First-principles data

## gas-phase dissociative ionization e⁻ + c-C4H3F5 → C4H2F5⁺ (SMILES FC1[CH]C(F)(F)C1(F)F) (rearranged) + H + 2 e⁻, parent molecule: 1,1,2,2,3-pentafluorocyclobutane
PBE0-D3(BJ)//ωB97X-D3(BJ) results
thermodynamic threshold energy at 0 K: 12.28 eV

## gas-phase ion-pair formation e⁻ + YMe → Y⁺ + CH3⁻ + e⁻
r2SCAN-D4//ωB97X-D3(BJ) results
remark: not checked against measurements; a ground state's spin is unsure
thermodynamic threshold energy at 0 K: 8.77 eV

## gas-phase dissociative ionization e⁻ + ZnEt(iBu) → ZnEt + iBu⁺ (rearranged) + 2 e⁻
B2GP-PLYP-D3(BJ)//ωB97X-D3(BJ) results
remark: not checked against measurements
thermodynamic threshold energy at 0 K: 9.34 eV

## the gas-phase dissociative electron attachment e⁻ + MoH(CO) → MoH⁻ + CO
B2GP-PLYP-D3(BJ)//ωB97X-D3(BJ) results
remark: not checked against measurements; a ground state's spin is unsure; spin-contaminated
thermodynamic threshold energy at 0 K: 0.52 eV

## the gas-phase dissociative electron attachment e⁻ + Zr(SiCl3)Cl3 → ZrCl3 + SiCl3⁻
PBE0-D3(BJ)//ωB97X-D3(BJ) results
remark: not checked against measurements
thermodynamic threshold energy at 0 K: -0.37 eV

## AsF₃ + F⁺ + 2e⁻ channel in the electron ionization of gas-phase AsF₄
B2GP-PLYP-D3(BJ)//ωB97X-D3(BJ) results
remark: not checked against measurements
thermodynamic threshold energy at 0 K: 18.78 eV

## gas-phase ion-pair formation e⁻ + SiEt → Si⁻ + C2H5⁺ + e⁻
B2GP-PLYP-D3(BJ)//ωB97X-D3(BJ) results
remark: not checked against measurements
thermodynamic threshold energy at 0 K: 9.57 eV

## dissociative electron attachment to gas-phase Cu(OAc)₂ yielding rearranged Cu(OAc)⁻ and OAc
B2GP-PLYP-D3(BJ)//ωB97X-D3(BJ) results
remark: not checked against measurements
thermodynamic threshold energy at 0 K: 1.91 eV

## gas-phase dissociative ionization e⁻ + Zr(MeCp)2Me → Zr(MeCp)2 + CH3⁺ + 2 e⁻
B2GP-PLYP-D3(BJ)//ωB97X-D3(BJ) results
remark: not checked against measurements
thermodynamic threshold energy at 0 K: 12.78 eV

## gas-phase ion-pair formation e⁻ + SnCl4(PMe3) → SnCl3(PMe3)⁺ + Cl⁻ + e⁻
r2SCAN-D4//ωB97X-D3(BJ) results
remark: not checked against measurements
thermodynamic threshold energy at 0 K: 6.08 eV

## O⁻ formation from gaseous MoOI₂ by electron-induced ion-pair dissociation, leaving MoI₂⁺
r2SCAN-D4//ωB97X-D3(BJ) results
remark: not checked against measurements
thermodynamic threshold energy at 0 K: 13.20 eV

## gas-phase dissociative electron attachment e⁻ + Se(NEtMe)(OH) → Se(OH) + NEtMe⁻
ωB97M-V//ωB97X-D3(BJ) results
remark: not checked against measurements
thermodynamic threshold energy at 0 K: 1.62 eV